We ran r2SCAN+rVV10 on InLuSe2 (No. 166) and found that its calculated band gap is 0.71 eV.
We ran r²SCAN on ThPt2Si2 (P4/nmm) and found that its formation energy is -1.19 eV per atom.
When BeHg3Te4 (No. 215) is calculated with r2SCAN+rVV10, the volume is 31.2 Å³ per atom.
When γ-AlTi is calculated with a calculation of the electrons' pair interaction (RPA screening on LDA's bands, with Morel-Anderson retardation), the Coulomb repulsion μ* for phonons of 25 meV is 0.13.
When AlLiSi (No. 216) is calculated with r²SCAN, the ratio of the best direction's lattice thermal conductivity to the worst's at 300 K by the Boltzmann equation in r2SCAN is 1.00, the lattice thermal conductivity in its worst direction at 300 K by the Boltzmann equation in r2SCAN is 20.18 W/(m K), the mean width of the phonons, as a share of their frequency, at 300 K by the Boltzmann equation in r2SCAN is 0.7 %, the lattice thermal conductivity in its best direction at 300 K by the Boltzmann equation in r2SCAN is 20.18 W/(m K), the free path beyond which half of the heat is carried at 300 K by the Boltzmann equation in r2SCAN is 34.9 nm and the mean lattice thermal conductivity with one isotope of each element at 300 K by the Boltzmann equation in r2SCAN is 20.75 W/(m K).
We ran r²SCAN on CaPtSi (110) (No. 198) (another cut) and found that its surface energy is 1.25 J/m².
When calcite-type ScBO3 (R-3c) is calculated with HSE, the calculated band gap is 6.30 eV.
We ran r²SCAN on AsNaZn (No. 129) and found that its volume is 20.2 Å³ per atom.
When Be3Rh (No. 194) is calculated with r²SCAN, the density is 5.78 g/cm³, the energy above competing phases is 31 meV/atom, the cohesive energy is 4.67 eV/atom and the states at Fermi level is 0.27 per eV per atom.
We ran HSE on Cs2HfF6 (P-3m1) and found that its calculated band gap is 9.68 eV.
When Li2MgSiS4 (Pmn21) is calculated with HSE, the calculated band gap is 4.49 eV.
When F6Rb2Si (No. 164) is calculated with GGA-PBEsol, the formation energy is -3.18 eV per atom. In experiments on F6Rb2Si (Fm-3m), the formation enthalpy is -2838 kJ/mol, or -3.268 eV/atom (single crystal, 298 K).
When Cs2F6Si (No. 225) is calculated with r²SCAN, the static dielectric constant is 4.9.
We ran HSE06+D3 on NbRuSb (No. 216) and found that its formation energy is -0.66 eV per atom.
We ran HSE on GeLi2O3 (No. 36) and found that its static dielectric constant is 6.5. When it is measured, the static permittivity is 9.5 (single crystal, SAW substrate).
When SmPt2Si2 (P4/nmm) is calculated with r²SCAN, the root-mean-square Fermi velocity is 5.80 10⁵ m/s.